DFT results

Calculations on the reaction CH3O* → HCHO* + H* on N-terminated ε-TaN(10-11) with rev-vdW-DF2 yield a C–H distance in the transition state, breaking bond of 1.43 angstrom, an abs(ν_imag) at the TS, rigid slab of 969 1/cm, a q_ads(TS), net Bader charge of -0.92 e and a ZPE correction to the forward barrier of -0.15 eV.